Calculated properties

HfZr2Ni2Pd2Sb4 in Pm / r²SCAN / bulk modulus B: 114 GPa